Within PBE0@PBE, an atomically thin sheet of PbF4 in I4/mmm (1-layer slab) is found to have an electron affinity of 7.2 eV. Within PBE+D3(BJ), a sheet of CuSbPCl in P3m1 (1 layer) (remark: doubtful) is found to have an electron affinity of 5.5 eV. InAl2NP2(11-20) in P3m1 (5.6 Å thick film) was studied in LDA, where its electron affinity equals 4.6 eV. Within GGA-PBE, GaAl2P3(11-20) in P3m1 (5.8 Å thick film) is found to have an electron affinity of 5.1 eV.